Li4MgSn2S7 in Cc was studied in HSE06 with spin-orbit coupling, where its Eg,dir − Eg (HSE06+SOC) equals 0.00 eV and its HSE06 band gap reduction due to spin-orbit coupling equals 0.01 eV. thallium gallium telluride in I4/mcm was studied in HSE06 with spin-orbit coupling, where its Eg,dir − Eg (HSE06+SOC) equals 0.00 eV and its HSE06 band gap reduction due to spin-orbit coupling equals 0.20 eV. Cs3Au3Sb2 in Cmce was studied in HSE06 with spin-orbit coupling, where its Eg,dir − Eg (HSE06+SOC) equals 0.00 eV and its HSE06 band gap reduction due to spin-orbit coupling equals 0.07 eV. HgAs2O6 in P-31m was studied in HSE06 with spin-orbit coupling, where its Eg,dir − Eg (HSE06+SOC) equals 0.87 eV and its HSE06 band gap reduction due to spin-orbit coupling equals 0.06 eV. cesium tetrabromozincate in Pnma was studied in HSE06 with spin-orbit coupling, where its Eg,dir − Eg (HSE06+SOC) equals 0.00 eV and its HSE06 band gap reduction due to spin-orbit coupling equals 0.12 eV. Pb3Te2Se in Imm2 was studied in HSE06 with spin-orbit coupling, where its Eg,dir − Eg (HSE06+SOC) equals 0.01 eV and its HSE06 band gap reduction due to spin-orbit coupling equals 0.76 eV. Within HSE06 with spin-orbit coupling, Li2MgSnS4 in I-4 is found to have an Eg,dir − Eg (HSE06+SOC) of 0.00 eV and a HSE06 band gap reduction due to spin-orbit coupling of 0.02 eV. Within HSE06 with spin-orbit coupling, Cs2LiYBi2 in P-4m2 is found to have an Eg,dir − Eg (HSE06+SOC) of 0.12 eV and a HSE06 band gap reduction due to spin-orbit coupling of 0.31 eV. Within HSE06 with spin-orbit coupling, rock-salt strontium sulfide in Fm-3m is found to have an Eg,dir − Eg (HSE06+SOC) of 0.51 eV and a HSE06 band gap reduction due to spin-orbit coupling of 0.04 eV. Within HSE06 with spin-orbit coupling, LiAuS in Cmcm is found to have an Eg,dir − Eg (HSE06+SOC) of 0.26 eV and a HSE06 band gap reduction due to spin-orbit coupling of 0.10 eV.